DFT results

With r2SCAN meta-GGA, we obtain for Mo₂YLaN₆ (C2/c) a calculated E_g (direct) of 2.52 eV.
Calculations on Fe₅GeO₈ (F4̄3m) with r2SCAN meta-GGA yield a ρ of 5.44 g/cm3, an energy relative to competing phases of 30 meV per atom and an E_coh of 5.16 eV/atom.
With r2SCAN+rVV10, we obtain for Sn₄Pd₄CoZr₄ (P4̄3m) a magnetic moment per atom of 0.00 μ_B/atom.
Calculations on Mn₂TiC (P4/nmm) (double counting: fixed, bands: r2scan, kelvin: 600) with r2SCAN+DMFT at 600 K with a fixed double counting yield a minimum of the magnetic-ion character at the VBM and at the CBM (DMFT, 0 if gapless or if the gap is set by a wide band) of 0.00 %.
With r2SCAN+DMFT at 600 K with U = 5.7 eV and a fixed double counting, we obtain for Cr₃Hf₃Si₃H₂ (Pmmn) (u: 5.7, double counting: fixed, bands: r2scan, kelvin: 600) a minimum of the magnetic-ion character at the VBM and at the CBM (DMFT, 0 if gapless or if the gap is set by a wide band) of 0.00 %.
Calculations on Hf₃Cu₄O₈ (R3̄m) (no spin) with r2SCAN meta-GGA yield a formation energy per atom of -2.29 eV/atom.
Calculations on Ba3GaAs3 (Pnma) with HSEsol yield a calculated E_g (direct) of 1.25 eV, a ρ of 5.26 g/cm3 and an energy relative to competing phases of -48 meV per atom. Experimentally, Ba3GaAs3 (orthorhombic) has a density of 5.17 g/cm³ (200 K, calculated from X-ray cell).
With r2SCAN meta-GGA, we obtain for Co₅Ge₂ (C2/m) a site magnetic moment (max.) of 1.86 Bohr magnetons, a magnetization of 1.12 T, an abs((N_↑ − N_↓)/(N_↑ + N_↓)) at E_F of 60 % and a lowest energy among non-FM spin configurations, referenced to FM of 46.2 meV per magnetic atom.
With r2SCAN meta-GGA, we obtain for AlAu (Cmcm) a magnetic moment per atom of 0.00 μ_B/atom.
With r2SCAN+U, we obtain for Cd₄CuO₅ (C2/c) a formation energy per atom of -1.20 eV/atom.
Calculations on Zr2Co2NiCuIn2 (P-4m2) with r2SCAN meta-GGA yield a site magnetic moment (max.) of 1.57 Bohr magnetons, a magnetization of 0.28 T, an abs((N_↑ − N_↓)/(N_↑ + N_↓)) at E_F of 11 % and a lowest energy among non-FM spin configurations, referenced to FM of 20.4 meV per magnetic atom.
Calculations on Ti2TaN2 (Cmce) with r2SCAN meta-GGA yield a ρ of 8.82 g/cm3, an energy relative to competing phases of 10 meV per atom, an E_coh of 6.94 eV/atom and a total density of states (TDOS) at E_F of 0.40 per eV per atom.
Calculations on cristobalite-type BAsO₄ with HSE06 hybrid DFT yield a calculated E_g (direct) of 7.30 eV.
With r2SCAN+rVV10, we obtain for LaP2O6F (P-1) a formation energy per atom of -2.97 eV/atom.
With r2SCAN meta-GGA, we obtain for TiMoSi2 (P4/mbm) a magnetic moment per atom of 0.00 μ_B/atom.
With diffusion Monte Carlo on cohesion (with LDA's fixed nodes), we obtain for CO2 (Pa-3) a DMC atomization energy per atom of 5.71 eV/atom.
With r2SCAN+rVV10, we obtain for Mg₅Se₃ (P3̄m1) a ρ of 3.06 g/cm3, an energy relative to competing phases of 217 meV per atom and an E_coh of 3.04 eV/atom.
With r2SCAN meta-GGA, we obtain for CrZn₂N₃ (Cmc2₁) a site magnetic moment (max.) of 0.94 Bohr magnetons, a magnetization of 0.17 T, an abs((N_↑ − N_↓)/(N_↑ + N_↓)) at E_F of 100 % and a lowest energy among non-FM spin configurations, referenced to FM of 18 meV per magnetic atom.
With r2SCAN meta-GGA, we obtain for Fe₃Si₄B(1 1 2) (I4/mcm) a surface formation energy of 1.20 J m⁻².
Calculations on Hf₂Si(0 1 2) (Pnma) with r2SCAN meta-GGA yield a surface formation energy of 2.08 J m⁻².
Calculations on Li₈GeO₃N₂ (I4̄m2) with r2SCAN meta-GGA yield a shear elastic modulus of 88 GPa and a Young's modulus E of 206 GPa.
With r2SCAN meta-GGA, we obtain for Sc3B4C (C2/m) an energy relative to competing phases of 39 meV per atom.
With r2SCAN+rVV10, we obtain for CrBiBPTe₆ (P1̄) a volume of 29.2 Å^3/atom.
With r2SCAN+rVV10, we obtain for In₂SbTe₅ (C2/m) a ρ of 5.88 g/cm3, an energy relative to competing phases of 61 meV per atom, an E_coh of 2.82 eV/atom and a total density of states (TDOS) at E_F of 0.02 per eV per atom.
Calculations on FeVO3 (R3c) with r2SCAN+U yield a volume of 10.2 Å^3/atom.
With r2SCAN meta-GGA, we obtain for the (11-2) surface of Nb2VCrAs4 (P2/m) a WF of 4.46 eV.
With r2SCAN meta-GGA, we obtain for Sn₂La₄O (I4/mmm) a volume of 30.1 Å^3/atom.
Calculations on VCoY₂N₄ (P2₁/m) with r2SCAN meta-GGA yield a site magnetic moment (max.) of 1.73 Bohr magnetons, a magnetization of 0.00 T and a lowest energy among non-FM spin configurations, referenced to FM of -5 meV per magnetic atom.
With GGA-PBEsol, we obtain for Be₃FeH₄(2 1 0) (P4̄3m) (no spin) (remark: perhaps lowered by a distortion) a surface formation energy of 1.17 J m⁻².
With r2SCAN meta-GGA, we obtain for Nb₂Sr₃As₄ (P2₁/c) a formation energy per atom of -0.99 eV/atom.
With r2SCAN meta-GGA, we obtain for NbCu₂O₄F (P2₁/c) a formation energy per atom of -1.90 eV/atom.
Calculations on Al6WO12 (R-3) with HSE06 hybrid DFT yield a calculated E_g (direct) of 4.56 eV, a ρ of 5.31 g/cm3 and an energy relative to competing phases of 46 meV per atom.